Calculated properties

We ran r2SCAN+rVV10 on La2N (No. 166) and found that its shear modulus μ is 16.8 GPa, its E is 45.2 GPa, its Poisson ratio (ν) is 0.34, its theoretical density is 6.19 g/cc, its hydrostatic bulk modulus is 47.7 GPa and its universal anisotropy index (5G_V/G_R + K_V/K_R − 6) is 6.6.
We ran DFT (r2SCAN) on Sr4Cu3Ga (Pmm2) and found that its shear modulus μ is 11.9 GPa, its E is 31.4 GPa, its Poisson ratio (ν) is 0.32, its theoretical density is 4.37 g/cc, its hydrostatic bulk modulus is 28.0 GPa and its universal anisotropy index (5G_V/G_R + K_V/K_R − 6) is 1.5.
When ordered In0.75Ga0.25Bi (No. 215) is calculated with r2SCAN+rVV10, the shear modulus μ is 7.9 GPa, the E is 21.4 GPa, the Poisson ratio (ν) is 0.35, the theoretical density is 8.02 g/cc, the hydrostatic bulk modulus is 23.3 GPa and the universal anisotropy index (5G_V/G_R + K_V/K_R − 6) is 0.08.
When SrRhAl2 (No. 63) is calculated with DFT (r2SCAN), the shear modulus μ is 36.6 GPa, the E is 91.1 GPa, the Poisson ratio (ν) is 0.25, the theoretical density is 4.60 g/cc, the hydrostatic bulk modulus is 56.7 GPa and the universal anisotropy index (5G_V/G_R + K_V/K_R − 6) is 0.79.
We ran DFT (r2SCAN) on CaCuAsO4 (No. 74) and found that its shear modulus μ is 38.3 GPa, its E is 101 GPa, its Poisson ratio (ν) is 0.31, its theoretical density is 4.50 g/cc, its hydrostatic bulk modulus is 81.3 GPa and its universal anisotropy index (5G_V/G_R + K_V/K_R − 6) is 0.91.
We ran DFT (r2SCAN) on TaNi9As2 (No. 123) and found that its shear modulus μ is 78.6 GPa, its E is 209 GPa, its Poisson ratio (ν) is 0.33, its theoretical density is 10.3 g/cc, its hydrostatic bulk modulus is 205 GPa and its universal anisotropy index (5G_V/G_R + K_V/K_R − 6) is 0.14.
When Cr5Mn (No. 65) is calculated with DFT (r2SCAN), the shear modulus μ is 95.8 GPa, the E is 199 GPa, the Poisson ratio (ν) is 0.04, the theoretical density is 6.56 g/cc, the hydrostatic bulk modulus is 71.0 GPa and the universal anisotropy index (5G_V/G_R + K_V/K_R − 6) is 0.16.
When MnPd5Si (P4/mmm) is calculated with DFT (r2SCAN), the shear modulus μ is 62.8 GPa, the E is 167 GPa, the Poisson ratio (ν) is 0.33, the theoretical density is 9.71 g/cc, the hydrostatic bulk modulus is 166 GPa and the universal anisotropy index (5G_V/G_R + K_V/K_R − 6) is 0.36.